| crystal | case | method | remark | result |
|---|---|---|---|---|
| phosphosilicate glass (PSG) with P:Si = 1:8 (Si32P4O74 model) | one H2O molecule | transition-state theory on PBE0-D3(BJ) on r2SCAN+rVV10 geometries | not checked against measurements; the glass is a bond-switching model; uncertain by an order of magnitude or more; a real film may be far more permeable; in some cells a lower path may be missing, or one of the path's saddles is unconfirmed, so the barrier may be too low | log10 permeability in mol/(m s Pa) at 200 °C (dilute-gas limit, median of 5 cells) -18.9; log10 permeability in mol/(m s Pa) at 400 °C (dilute-gas limit, median of 5 cells) -17.9; log10 permeability in mol/(m s Pa) at 900 °C (dilute-gas limit, median of 5 cells) -16.6 |
| amorphous SiOC (9 at.% C, no H, modeled as Si42C10O64) | one Ar atom, at one cell's bottleneck, in a ring of 12 Si, 1 C and 11 O atoms, centred 2.79 Å from the nearest atom of the undisturbed glass, closest contact Ar to O 2.88 Å | transition-state theory on r2SCAN+rVV10 | not checked against measurements; the glass is a bond-switching model; the top is approximate, as no saddle converged; uncertain by an order of magnitude or more; a real film may be far more permeable | log10(P in mol/m/s/Pa) for the given cell, dilute-gas regime, 200 °C -13.5; log10(P in mol/m/s/Pa) for the given cell, dilute-gas regime, 400 °C -13.5; log10(P in mol/m/s/Pa) for the given cell, dilute-gas regime, 900 °C -13.5 |
| amorphous Si3N4 network | one Kr atom | transition-state theory on r2SCAN on r2SCAN+rVV10 geometries | not checked against measurements; a learned potential made the glass; uncertain by an order of magnitude or more; a real film may be far more permeable; in some cells a lower path may be missing | log10 permeability in mol/(m s Pa) at 25 °C (dilute-gas limit, median of 5 cells) -173.6; log10 permeability in mol/(m s Pa) at 200 °C (dilute-gas limit, median of 5 cells) -114.9; log10 permeability in mol/(m s Pa) at 400 °C (dilute-gas limit, median of 5 cells) -85.2; log10 permeability in mol/(m s Pa) at 900 °C (dilute-gas limit, median of 5 cells) -55.2 |
| hydrogenated amorphous silicon carbide (SiC:H) with 42% H (modelled as Si40C44H60) | one Ar atom | transition-state theory on r2SCAN+rVV10 | not checked against measurements; the glass is a bond-switching model; uncertain by an order of magnitude or more; a real film may be far more permeable; in some cells the top is approximate, as no saddle converged | log10 permeability in mol/(m s Pa) at 25 °C (dilute-gas limit, median of 5 cells) -52.0; log10 permeability in mol/(m s Pa) at 200 °C (dilute-gas limit, median of 5 cells) -38.0; log10 permeability in mol/(m s Pa) at 400 °C (dilute-gas limit, median of 5 cells) -30.9 |
| a-SiN:H with 20 at.% H (Si44N62H26 model) | one H2O molecule, at one cell's bottleneck, in a ring of 9 Si and 9 N atoms, centred 1.7 Å from the nearest atom of the undisturbed glass, closest contact H to H 1.36 Å | transition-state theory on r2SCAN+rVV10 | not checked against measurements; the glass is a bond-switching model; may hold only below about 10^1 Pa; for the intact gas, which may also react with the glass; uncertain by an order of magnitude or more; a real film may be far more permeable | log10(P in mol/m/s/Pa) for the given cell, dilute-gas regime, 25 °C -21.5 |
| amorphous Si2N2O network | one Kr atom, at one cell's bottleneck, in a ring of 6 Si, 2 N and 4 O atoms, centred 1.98 Å from the nearest atom of the undisturbed glass, closest contact Kr to N 2.44 Å | transition-state theory on r2SCAN+rVV10 | not checked against measurements; a learned potential made the glass; uncertain by an order of magnitude or more; a real film may be far more permeable | log10(P in mol/m/s/Pa) for the given cell, dilute-gas regime, 25 °C -100.3; log10(P in mol/m/s/Pa) for the given cell, dilute-gas regime, 200 °C -68.7; log10(P in mol/m/s/Pa) for the given cell, dilute-gas regime, 400 °C -52.7; log10(P in mol/m/s/Pa) for the given cell, dilute-gas regime, 900 °C -36.5 |
| amorphous Al3O3N network | one He atom | transition-state theory on rev-vdW-DF2 on r2SCAN+rVV10 geometries | not checked against measurements; a learned potential made the glass; uncertain by an order of magnitude or more; a real film may be far more permeable | log10 permeability in mol/(m s Pa) at 25 °C (dilute-gas limit, median of 5 cells) -47.1; log10 permeability in mol/(m s Pa) at 200 °C (dilute-gas limit, median of 5 cells) -34.7; log10 permeability in mol/(m s Pa) at 400 °C (dilute-gas limit, median of 5 cells) -28.4 |
| amorphous carbon-doped silicon oxide (SiCOH) with a methyl/Si molar ratio of one third (represented by Si30C10O55H30) | one HF molecule, at one cell's bottleneck, in a ring of 10 Si and 10 O atoms, centred 2.62 Å from the nearest atom of the undisturbed glass, closest contact H to H 2.14 Å | transition-state theory on r2SCAN+rVV10 | not checked against measurements; the glass is a bond-switching model; uncertain by an order of magnitude or more; a real film may be far more permeable | log10(P in mol/m/s/Pa) for the given cell, dilute-gas regime, 200 °C -11.1; log10(P in mol/m/s/Pa) for the given cell, dilute-gas regime, 400 °C -11.6 |
| amorphous Si40O40N18C10H14 cell representing SiOCN with 11 at.% H | one NH3 molecule, at one cell's bottleneck, in a ring of 10 Si, 3 N and 7 O atoms, centred 2.12 Å from the nearest atom of the undisturbed glass, closest contact H to H 1.96 Å | transition-state theory on r2SCAN+rVV10 | not checked against measurements; the glass is a bond-switching model; may hold only below about 10^1 Pa; uncertain by an order of magnitude or more; a real film may be far more permeable | log10(P in mol/m/s/Pa) for the given cell, dilute-gas regime, 25 °C -12.3 |
| porous organosilicate glass (SiCOH) with a CH3:Si ratio of 2:3 (Si27C18O45H54 model) | one CO2 molecule, at one cell's bottleneck, centred 2.25 Å from the nearest atom of the undisturbed glass, closest contact O to H 2.63 Å | transition-state theory on r2SCAN+rVV10 | not checked against measurements; the glass is a bond-switching model; the gas only turns or shifts at the saddle; the top is approximate, as no saddle converged; uncertain by an order of magnitude or more; a real film may be far more permeable | log10(P in mol/m/s/Pa) for the given cell, dilute-gas regime, 200 °C -12.5; log10(P in mol/m/s/Pa) for the given cell, dilute-gas regime, 400 °C -12.9 |
| amorphous SiCN:H dielectric whose H atomic fraction is 39% (represented by Si36N22C28H54) | one H2O molecule, at one cell's bottleneck, centred 1.94 Å from the nearest atom of the undisturbed glass, closest contact H to H 1.90 Å | transition-state theory on r2SCAN+rVV10 | not checked against measurements; the glass is a bond-switching model; may hold only below about 10^3 Pa; for the intact gas, which may also react with the glass; uncertain by an order of magnitude or more; a real film may be far more permeable | log10(P in mol/m/s/Pa) for the given cell, dilute-gas regime, 25 °C -15.9 |
| amorphous Si28B24N54C8H10 cell representing SiBCN with 8 at.% H | one He atom, at one cell's bottleneck, in a ring of 8 Si, 3 B and 11 N atoms, centred 1.95 Å from the nearest atom of the undisturbed glass, closest contact He to H 1.99 Å | transition-state theory on r2SCAN+rVV10 | not checked against measurements; the glass is a bond-switching model; uncertain by an order of magnitude or more; a real film may be far more permeable | log10(P in mol/m/s/Pa) for the given cell, dilute-gas regime, 25 °C -17.7; log10(P in mol/m/s/Pa) for the given cell, dilute-gas regime, 200 °C -16.0; log10(P in mol/m/s/Pa) for the given cell, dilute-gas regime, 400 °C -15.1 |
| amorphous sp²-bonded BN | one Xe atom | transition-state theory on r2SCAN on r2SCAN+rVV10 geometries | not checked against measurements; the glass is a bond-switching model; uncertain by an order of magnitude or more; a real film may be far more permeable | log10 permeability in mol/(m s Pa) at 25 °C (dilute-gas limit, median of 5 cells) -103.0; log10 permeability in mol/(m s Pa) at 200 °C (dilute-gas limit, median of 5 cells) -70.2; log10 permeability in mol/(m s Pa) at 400 °C (dilute-gas limit, median of 5 cells) -53.6 |
| amorphous SiO2 of low density | one Xe atom, at one cell's bottleneck, in a ring of 10 Si and 10 O atoms, centred 2.88 Å from the nearest atom of the undisturbed glass, closest contact Xe to O 3.08 Å | transition-state theory on r2SCAN+rVV10 | not checked against measurements; the glass is a bond-switching model; may hold only below about 10^4 Pa; the top is approximate, as no saddle converged; uncertain by an order of magnitude or more; a real film may be far more permeable | log10(P in mol/m/s/Pa) for the given cell, dilute-gas regime, 25 °C -18.3 |
| amorphous Si4O5N2 network | one HCl molecule, at one cell's bottleneck, in a ring of 7 Si, 1 N and 6 O atoms, centred 2.02 Å from the nearest atom of the undisturbed glass, closest contact H to O 2.05 Å | transition-state theory on r2SCAN+rVV10 | not checked against measurements; a learned potential made the glass; for the intact gas, which may also react with the glass; uncertain by an order of magnitude or more; a real film may be far more permeable | log10(P in mol/m/s/Pa) for the given cell, dilute-gas regime, 25 °C -65.0; log10(P in mol/m/s/Pa) for the given cell, dilute-gas regime, 200 °C -46.8; log10(P in mol/m/s/Pa) for the given cell, dilute-gas regime, 400 °C -37.6; log10(P in mol/m/s/Pa) for the given cell, dilute-gas regime, 900 °C -28.1 |
| a-Si:H with 10 at.% H (H12Si108 model) | one NO molecule | transition-state theory on r2SCAN+rVV10 | not checked against measurements; a learned potential made the glass; the search can miss sites where the gas takes an electron or reacts; for the intact gas, which may also react with the glass; may be too low, as a cell with no path isn't counted; uncertain by an order of magnitude or more; a real film may be far more permeable; in some cells the gas reacts beyond the saddle | log10 of the permeability in mol/(m s Pa) (dilute gas, 25 °C, median from one cell) -36.5; log10 of the permeability in mol/(m s Pa) (dilute gas, 200 °C, median from one cell) -28.7; log10 of the permeability in mol/(m s Pa) (dilute gas, 400 °C, median from one cell) -24.7 |